DFT results

crystal & case & method & remark & thermodynamic charge-state transition energy (+1/0) from the valence band top of Al$_{0.25}$Ga$_{0.75}$N [eV] \\
\hline
oxygen vacancy near the Al$_2$O$_3$/Al$_{0.25}$Ga$_{0.75}$N(0001) interface & Al$_2$O$_3$/Al$_{0.25}$Ga$_{0.75}$N interface #1 (Ga-polar, (0001)), 0.8 Å on the amorphous Al$_2$O$_3$ side & DFT (r2SCAN) & one site in one model; a metastable level in HSE06; the same calculation in HSE06 missed its lab check & 1.74 \\
V_N near the Si$_3$N$_4$/Al$_{0.25}$Ga$_{0.75}$N interface on the polar faces of Al$_{0.25}$Ga$_{0.75}$N & 5.3 Å deep in a-Si$_3$N$_4$ on N-face Al$_{0.25}$Ga$_{0.75}$N (000$\bar{1}$), interface 2, 3 Si neighbours & DFT (r2SCAN) & one site in one model; one charge is only metastable; includes a wider rearrangement of the stack; a lower state of another sort isn't counted; the same calculation in HSE06 missed its lab check & 3.78 \\